Compound & Space group & Case & Method & Remark & Surface energy [J/m2] \\
\hline
Ag2HgGeTe4 & I-4, tetragonal & (2 1 3) surface & r2SCAN+rVV10 & may be polar & 0.43 \\
CsBa2SiO4F & I4/mcm, tetragonal & (1 1 2) surface & r2SCAN & - & 0.54 \\